Simulation summary

1. CoEr2BaO5 [Immm, #71]: LDA (remark: doubtful) magnetization M 0.39 μ_B/atom
2. Pb7SnSe8 [Fm-3m]: PBEsol longitudinal wave speed cL in a polycrystal 3.398 km/s, transverse acoustic velocity vT in polycrystalline form 1.918 km/s, ΘD (elastic) 209.2 K